r2SCAN predicts that Cu3Al3SiSe8 (space group P-4) has an electron effective mass of 0.21 mₑ.

LDA gives Ti$_2$MnS$_6$ (titanium manganese sulfide) (space group C2/m) a net magnetization of 0.32 μ_B/atom.

AM05 gives a (110)-oriented surface of Sr-Ca-Al compound SrCa$_2$Al (space group P4mm) (d$_{slab}$ = 10.9 Å) (remark: doubtful: it includes the strain energy of another functional's geometry) a specific surface energy of 0.66 J/m2.

r²SCAN+SOC gives a neutral Y vacancy in MgLa2Y (space group C2/m) (32-atom cell, from the pure elements) (remark: doubtful: it includes the strain energy of another functional's geometry) a ΔE$_f$ of 1.66 eV.

PBEsol predicts that the Sr-Pt-In compound SrPt$_2$In$_2$ (space group P2$_1$/m) has a bulk modulus K of 91 GPa.

PBEsol gives Te replacing Se ($\mathrm{Te_{Se}}$) (site 2 of 2) in IrLa$_6$P$_2$Se$_3$ (space group P-1) (1 out of 9) a substitutional energy of 0.98 eV.

WC gives Al5PSb4 (space group Imm2) a heat of formation of -0.22 eV atom⁻¹.

r2SCAN gives a (001)-oriented surface of Mn-Pt-Ni compound MnPt$_6$Ni$_5$ (space group P2/m) (d$_{slab}$ = 19.4 Å) an electronic density of states near the Fermi level (within about 0.2 eV) of 0.833 states/eV per atom, a spin polarization near the Fermi level of -52.44 % and a maximum local spin moment of 3.875 μB.

HSE06 gives a neutral Ga vacancy ($\mathrm{V_{Ga}}$) (site 2 of 6) in Ga$_6$As$_5$Sb (space group P3m1) (supercell of 36 atoms) a calculated gap between the highest occupied and lowest unoccupied levels of 0.000 eV, a M$_{tot}$ per cell of 1 μB and a maximum local spin moment of 0.170 μB.

PET-OMAD-S (machine-learned potential) predicts that CaMgN$_{12}$ (calcium magnesium nitride) (space group F222) has a maximum phonon frequency at Γ (simulation cell) of 2214 cm⁻¹.

r2SCAN gives a neutral native Ba interstitial ($\mathrm{Ba_{i}}$) in Ba-Pt-Pd-In compound BaPtPdIn$_2$ (space group P4/nmm) (relative to the pure elements, supercell of 30 atoms) a ΔE$_f$ of 2.25 eV.

PBEsol gives a neutral Ta vacancy ($\mathrm{V_{Ta}}$) (site 1 of 2) in Ta$_4$Nb$_2$C$_3$ (tantalum niobium carbide) (space group P31m) (relative to the pure elements, supercell of 27 atoms) a ΔE$_f$ of 5.59 eV.

SOGGA gives the (100) surface of Ta2PtPd4 (space group C2/m) (13.3 Å film) a workfunction of 4.49 eV.

PBEsol predicts that an Y substitutional ($\mathrm{Y_{Cr}}$) in α-Cr (1 out of 32) has a substitutional energy of 3.49 eV.

r2SCAN gives BaPdAg2 (space group R-3m) a volume of 26.0 Å^3/atom.

PBEsol predicts that KGeF2Cl (space group P21/m) has a mean nearest-neighbor distance d$_{NN}$(Cl) of 2.424 Å.